Task: estimate the r2SCAN meta-GGA result for B on Ga's site next to interstitial Li in wurtzite GaN [P63mc] (charge +1, Cs symmetry, local vibrational mode: the highest of 9).
Answer: angle of the mode eigenvector to the crystallographic c axis at the defect's boron atom 71 deg